{"formula": "TaPtSe4", "sg": "C2/m", "xc": "PBE+D3(BJ)", "ΔHf [eV atom⁻¹]": -0.45}
{"formula": "cubic SrTiO3", "xc": "GGA-PBEsol", "ΔHf [eV atom⁻¹]": -3.28, "expt.": "formation enthalpy = -1680.7 kJ/mol, or -3.4839 eV/atom (298 K)"}
{"formula": "ordered In0.25Ga0.75Se0.75S0.25", "sg": "P3m1", "xc": "PET-OMAD-S+D3(BJ) (machine-learned potential)", "ΔHf [eV atom⁻¹]": -0.52}
{"formula": "HfMoN2", "sg": "P3m1", "xc": "SCAN", "remark": "doubtful: it includes the strain energy of another functional's geometry", "ΔHf [eV atom⁻¹]": -0.98}
{"formula": "cubic SrSnO3", "sg": "Pm-3m", "xc": "GGA-PBE", "ΔHf [eV atom⁻¹]": -2.12}
{"formula": "Pt3Cu3Al2", "sg": "R-3m", "xc": "PET-OMat-S (machine-learned potential)", "ΔHf [eV atom⁻¹]": -0.42}
{"formula": "ordered ZnS0.75Se0.25", "sg": "Pm", "xc": "rSCAN", "remark": "doubtful: it includes the strain energy of another functional's geometry", "ΔHf [eV atom⁻¹]": -0.96}
{"formula": "KBe3NiF9", "sg": "P-6c2", "xc": "PBE+U", "ΔHf [eV atom⁻¹]": -3.27}